Task: estimate the MEAM (force field) result for Pt4Cu3(100) surface (space group I4/mmm) (film thickness 4.1 Å).
Answer: surface energy γ 1.86 J/m2

Task: estimate the PBEsol+D3(BJ) result for NaAgC2(110) surface (space group P4/mmm) (film thickness 15.8 Å) (remark: doubtful: it includes the strain energy of another functional's geometry).
Answer: surface energy γ 0.36 J/m2

Q: What does PET-OMat-S (machine-learned potential) give for TaRhCoZn(110) surface (space group F-43m) (film thickness 8.5 Å)?
A: The surface energy γ is 1.91 J/m2.

Q: What does HSE12s give for Gd2CoAl4Ge2(100) surface (space group I4/mmm) (film thickness 4.1 Å) (remark: doubtful: it includes the strain energy of another functional's geometry)?
A: The surface energy γ is 1.18 J/m2.

Q: What does EAM (force field) give for NiAu5(100) surface (space group C2/m) (film thickness 4.4 Å) (remark: doubtful: the cell's symmetry or starting geometry may have kept it from a lower structure)?
A: The surface energy γ is 1.21 J/m2.

Q: What does HSE06 hybrid DFT give for SrAgVTe3(010) surface (space group P21/m) (film thickness 4.2 Å) (remark: doubtful: it includes the strain energy of another functional's geometry)?
A: The surface energy γ is 0.29 J/m2.

Task: estimate the DFT (PBEsol) result for BaMg2O3(100) surface (space group Immm) (film thickness 3.5 Å).
Answer: surface energy γ 1.11 J/m2

Q: What does SevenNet-l3i5+D3(BJ) (machine-learned potential) give for the (010) surface of ZnSiO3 (zinc metasilicate) (space group Pnc2) (film thickness 14.4 Å)?
A: The surface energy γ is 1.06 J/m2.

Q: What does DFT (PBEsol) give for Zn2VO4(100) surface (space group C2/m) (film thickness 5.1 Å)?
A: The surface energy γ is 0.61 J/m2.

Task: estimate the r2SCAN meta-GGA result for La6BiSe5(010) surface (space group C2/m) (film thickness 13.0 Å).
Answer: surface energy γ 0.91 J/m2

Q: What does HSE12s give for TaAuAl(100) surface (space group P4/nmm) (film thickness 8.5 Å) (remark: doubtful: it includes the strain energy of another functional's geometry)?
A: The surface energy γ is 2.02 J/m2.

Q: What does r2SCAN+SOC give for ZrCoGe(001) surface (space group P4/nmm) (film thickness 6.4 Å) (remark: doubtful: it includes the strain energy of another functional's geometry)?
A: The surface energy γ is 1.32 J/m2.

Task: estimate the HSE06 hybrid DFT result for the (11-20) surface of LiO (dilithium peroxide) (space group P-6m2) (film thickness 9.3 Å).
Answer: surface energy γ 0.92 J/m2

Q: What does r2SCAN meta-GGA give for the (001) surface of CaZrP (space group P4/nmm) (7.7 Å film)?
A: The surface energy γ is 0.51 J/m2.

Task: estimate the PBEsol+D3(BJ) result for the (11-20) surface of Ga3AlAs3Sb (space group R3m) (10.2 Å film) (remark: doubtful: it includes the strain energy of another functional's geometry).
Answer: surface energy γ 0.93 J/m2

Task: estimate the SevenNet-0 (machine-learned potential) result for Nb2NiAs(010) surface (space group P21/m) (film thickness 5.4 Å).
Answer: surface energy γ 1.75 J/m2